Calculated properties

Task: estimate the PET-OMat-S (machine-learned potential) result for PbCdSeTe (R3m, no. 160).
Answer: lowest zone-centre optic mode frequency (negative when imaginary) 43.62 cm^-1

Q: What does PBE+D3(BJ) give for an isolated sheet of TiVSnS6 (Cm, no. 8) (2L)?
A: The DOS within ~0.2 eV of EF is 0.382 states/eV per atom, the spin polarization near the Fermi level is 50.64 % and the largest atomic spin magnetic moment is 0.743 μ_B.

Q: What does rev-vdW-DF2 give for the (10-10) surface of Ti (P6/mmm) (18.5 Å film)?
A: The workfunction is 3.58 eV.
Experiment gives Ti (P63/mmc) a work function of 4.1 eV (photoelectric).

Q: What does r2SCAN meta-GGA give for a neutral O interstitial in hexagonal TaB2 (cell size N_atoms = 24)?
A: The largest displacement magnitude among host-lattice atoms is 0.267 Å.

Task: estimate the DFT (PBEsol) result for Si2GeN4(010) surface (P21/m, no. 11) (t_film = 4.4 Å).
Answer: calculated lowest direct bandgap 0.797 eV

Task: estimate the DFT (PBEsol) result for ZrNi4As2(001) surface (P42/mnm, no. 136) (t_film = 3.7 Å).
Answer: mean NN distance 2.370 Å, z_max − z_min of the slab's atomic positions 2.535 Å and smallest interatomic separation 2.329 Å

Task: estimate the DFT (PBE) result for GeSiCSn (R3m, no. 160).
Answer: DOS within ~0.4 eV of EF 0.061 states/eV per atom

Q: What does PET-OMAD-S (machine-learned potential) give for In2AlGa5N2As6 (Cm)?
A: The bulk modulus K is 75 GPa.

Task: estimate the DFT (PBEsol) result for Ge-site B (next to 6 Te) in SnGe2SeTe2 (P3m1, no. 156) (x_B = 12.5%).
Answer: lattice constant a 4.124 Å, c-axis length 10.60 Å, average distance from the dopant site to its 6 nearest neighbors 2.974 Å and lattice volume change on a per-atom basis -0.586 %

Task: estimate the MACE-MPA-0 (machine-learned potential) result for LaCo2Ge2 (I4/mmm).
Answer: mean atomic volume 17.2 Å³ per atom

Q: What does DFT (PBEsol) give for CoRu(11-20) surface (R-3m, no. 166) (t_film = 7.7 Å)?
A: The mean NN distance is 2.445 Å, the z_max − z_min of the slab's atomic positions is 6.236 Å and the smallest interatomic separation is 2.403 Å.

Q: What does DFT (PBE) give for neutral Mo on the W site (site 1 of 2) in NbW2MoS8 (P3m1, no. 156) (36-atom cell, μi = μi(pure element)) (remark: doubtful: it includes the strain energy of another functional's geometry)?
A: The ΔEf is -0.15 eV.

Q: What does MS2 give for Pb substituting for Al in LaYAl2O6 (R32) (1 in 8)?
A: The total magnetic moment per cell is 1 μ_B and the largest atomic spin magnetic moment is 0.290 μ_B.

Q: What does DFT (PBEsol) give for BaSn(100) surface (Cmcm, no. 63) (t_film = 8.1 Å)?
A: The DOS within ~0.2 eV of EF is 1.110 states/eV per atom.

Q: What does r2SCAN+D3(BJ) give for In5NP3As (Imm2, no. 44)?
A: The E_form is -0.23 eV atom⁻¹.

Q: What does DFT-LDA give for the (110) surface of VCoSi (F-43m) (5.7 Å film) (remark: doubtful: it includes the strain energy of another functional's geometry)?
A: The specific surface energy is 3.17 J m⁻².